PBEsol on HSE06 geometries gives a substitutional Ag impurity at the Si site (AgSi) in 3C-silicon carbide (3C polytype, charge 0, spin 3/2, about Td symmetry, nucleus: Ag with 4 C at 2.14 Å, part of the defect and with the most spin) (remark: transition-metal guests' couplings missed their lab check; the orbital term is left out, and may be large) an anisotropic ¹⁰⁷Ag hyperfine constant b (A<sub>∥</sub> = a + 2b) of 0.00 MHz.
DD-PBE0 on HSE06 geometries gives the Ag–N complex (AgZn–NO) in wurtzite zinc(II) oxide (charge +1, spin 1/2, about Cs symmetry, nucleus: Ag with 1 N at 2.12 Å, 2 O at 2.32 to 2.33 Å and 1 Zn at 2.71 Å, part of the defect, 2.12 Å from the atom with the most spin) (remark: transition-metal guests' couplings missed their lab check; this charge is never the stable one; the ground state is unsure; the orbital term is left out, and may be large) an anisotropic ¹⁰⁷Ag hyperfine constant b (A<sub>∥</sub> = a + 2b) of 11.9 MHz.